We ran HSE on tetragonal AlInCs$_2$Br$_2$Cl$_4$ (#139) (remark: doubtful: it includes the strain energy of another functional's geometry) and found that its energy of mixing ΔE$_{mix}$ (reference states: Cs$_2$InAlBr$_6$ and Cs$_2$InAlCl$_6$, both in space group Fm$\bar{3}$m) is 0.992 meV atom⁻¹.